Calculated properties

α-CTa₂ (P3̄m1, trigonal), neutral tantalum monovacancy (V_Ta), 27-atom cell
functional: GGA-PBE
density of states within about 0.4 eV of the Fermi level: 0.431 states/eV per atom

TiMoRh₃Co₃ (P4mm, tetragonal), ruthenium on the cobalt site (Ru_Co) (next to 4 Co, 4 Mo and 4 Rh), 1 in 12
functional: r²SCAN
density of states within about 0.4 eV of the Fermi level: 0.784 states/eV per atom

WMo₂CrN₄ (P3m1, trigonal), neutral molybdenum monovacancy (V_Mo) (site 2 of 2), 32-atom cell
functional: r²SCAN
remark: doubtful
density of states within about 0.4 eV of the Fermi level: 0.516 states/eV per atom

L12-ordered CuPt₃, neutral copper antisite on the platinum site (Cu_Pt), 32-atom cell
functional: GGA-PBE
density of states within about 0.4 eV of the Fermi level: 0.889 states/eV per atom

KNi₂Se₂ (I4/mmm, tetragonal), neutral potassium monovacancy (V_K), 25-atom cell
functional: GGA-PBEsol
remark: doubtful: the average over energy may be far from the value at the Fermi level itself, and can even change the other way
density of states within about 0.4 eV of the Fermi level: 1.111 states/eV per atom

Si₄GeC₃ (P4̄3m, cubic)
functional: RPBE
density of states within about 0.4 eV of the Fermi level: 0.124 states/eV per atom

niggliite (PtSn), nickel on the platinum site (Ni_Pt), 1 in 16
functional: GGA-PBEsol
density of states within about 0.4 eV of the Fermi level: 0.354 states/eV per atom

tetragonal zirconium trialuminide
functional: LDA
density of states within about 0.4 eV of the Fermi level: 0.276 states/eV per atom

SnPb3Ge2Si2 (Fmm2)
functional: r2SCAN+SOC
density of states within about 0.4 eV of the Fermi level: 0.322 states/eV per atom

1T-NiTe2 (P-3m1), neutral Ni vacancy, 27-atom cell
functional: LDA
density of states within about 0.4 eV of the Fermi level: 0.550 states/eV per atom

MgTiB₄ (P6/mmm, hexagonal)
functional: LDA
density of states within about 0.4 eV of the Fermi level: 0.160 states/eV per atom

lithium osmate (R3̄c, rhombohedral)
functional: GGA-PBEsol
density of states within about 0.4 eV of the Fermi level: 0.562 states/eV per atom

Zr4CN3 (Cmmm)
functional: r²SCAN
density of states within about 0.4 eV of the Fermi level: 0.281 states/eV per atom

Ta₃Nb₂ (C2/m, monoclinic), lead on the tantalum site (Pb_Ta) (site 2 of 2), 1 in 15
functional: SCAN
density of states within about 0.4 eV of the Fermi level: 1.038 states/eV per atom

HfZr₄TiN₆ (Cm, monoclinic)
functional: optB88-vdW
density of states within about 0.4 eV of the Fermi level: 0.311 states/eV per atom

TaMoSe3Te (P3m1), Sb substituting for Se (site 2 of 3), 8.33% Sb
functional: GGA-PBE
density of states within about 0.4 eV of the Fermi level: 0.434 states/eV per atom